Simulation summary

Formula & System & Functional & Remark & Harmonic wavenumber [cm-1] \\
\hline
clean Rh(111) & band of the rock of CH3 bonded to C (mixed with the wag of CH2 bonded to C and Zn; the 2nd highest in wavenumber of 4 such; one mode per cell) at the reacting site after the step ZnEt2 → ZnEt* + Et*, 1.0 nm² surface cell & DFT (PBEsol) & such values missed their lab check in r2SCAN+rVV10; the product may have lower forms & 1096 \\